{"formula": "Ta3GaB", "sg": "Cmcm", "xc": "DFT-r2SCAN", "calculated energy gap [eV]": 0.0}
{"formula": "Nb2Mo2MnBeAlSi", "sg": "Fmmm, no. 69", "case": "ion: Mn, by: vacancy, directions: 1", "xc": "r²SCAN (on a learned potential's structures, which DFT didn't relax again where its forces were small, with any size correction from that potential's own relaxations)", "remark": "here with no correction for the supercell's size", "migration energy for vacancy-mediated Mn diffusion along the most favorable pathway [eV]": 0.79}
{"formula": "PbAl2O4", "sg": "Ama2, no. 40", "case": "(110)-oriented surface", "xc": "DFT-r2SCAN", "surface energy σ [J/m²]": 1.3}
{"formula": "Cs4CdSb4As10", "sg": "C2, no. 5", "xc": "r²SCAN+rVV10", "enthalpy of formation [eV/atom]": -0.3}
{"formula": "K2SeS4", "sg": "P-1", "xc": "HSE06+D3", "mean atomic volume [Å³/atom]": 26}
{"formula": "In2Al3P5", "sg": "Cmc21", "xc": "DFT-r2SCAN", "enthalpy of formation [eV/atom]": -0.6}
{"formula": "Ra2Ba2O(O2)3", "sg": "P4/nmm, no. 129", "xc": "DFT-HSE06", "enthalpy of formation [eV/atom]": -1.9}
{"formula": "Heusler MgPd2Sb", "xc": "DFT-r2SCAN", "mean atomic volume [Å³/atom]": 17}
{"formula": "rutile PtO2", "sg": "P42/mnm", "measured": "PtO2 (phase not stated): formation enthalpy -133.3 kJ/mol", "xc": "DFT-r2SCAN", "enthalpy of formation [eV/atom]": -0.6}
{"formula": "NaRh2Sn2", "sg": "P4/mbm, no. 127", "xc": "DFT-r2SCAN", "enthalpy of formation [eV/atom]": -0.4}
{"formula": "Y2BiInO7", "sg": "C222_1, no. 20", "xc": "DFT-r2SCAN", "mean atomic volume [Å³/atom]": 14}
{"formula": "BiSbO3(SeO4)", "sg": "P-3, no. 147", "xc": "r²SCAN+rVV10", "mean atomic volume [Å³/atom]": 15}
{"formula": "Y3BiO6", "sg": "Ia-3, no. 206", "xc": "DFT-PBEsol", "mean atomic volume [Å³/atom]": 15}
{"formula": "SiTeSe", "sg": "Cc, no. 9", "case": "(021)-oriented surface", "xc": "r²SCAN+rVV10", "surface energy σ [J/m²]": 0.6}
{"formula": "In2Ti4N3", "sg": "R-3m", "xc": "DFT-r2SCAN", "shear modulus G [GPa]": 97, "Young's modulus E [GPa]": 245}
{"formula": "Ba3InN3", "sg": "P6_3/m, no. 176", "xc": "DFT-HSE06", "calculated energy gap [eV]": 1.1}
{"formula": "ZrWMo", "sg": "Imma, no. 74", "case": "(011)-oriented surface", "xc": "DFT-PBEsol", "surface energy σ [J/m²]": 3.1}
{"formula": "Ti2AlO", "sg": "P6_3/mmc, no. 194", "case": "non-spin-polarized", "xc": "DFT-r2SCAN", "mass per unit volume [g/cm³]": 4.50, "cohesive energy (E_coh) [eV/atom]": 5.55, "density of states at the Fermi energy [per eV per atom]": 0.596}
{"formula": "Nd2CuGa3", "sg": "Imm2", "xc": "DFT-r2SCAN", "mean formation energy of a set of vacancies [eV]": 1.84}
{"formula": "GaHf3N2", "sg": "P63/mmc", "case": "(10-10) surface", "xc": "DFT-r2SCAN", "surface energy σ [J/m²]": 1.7}
{"formula": "YSbSi2As8Te6", "sg": "P-1, no. 2", "case": "(10-1)-oriented surface", "xc": "DFT-r2SCAN", "remark": "may be polar", "surface energy σ [J/m²]": 0.4}
{"formula": "U2AlC", "sg": "P6_3/mmc, no. 194", "xc": "DFT-r2SCAN", "mass per unit volume [g/cm³]": 12.11, "energy above the convex hull of competing phases [meV atom⁻¹]": 205, "cohesive energy (E_coh) [eV/atom]": 5.60, "density of states at the Fermi energy [per eV per atom]": 0.83}
{"formula": "Sc3TaC3", "sg": "I4_132, no. 214", "xc": "r²SCAN+rVV10", "incompressibility [GPa]": 153}
{"formula": "BaNb2O3", "sg": "I4/mmm, no. 139", "xc": "DFT-r2SCAN", "calculated energy gap [eV]": 0.0}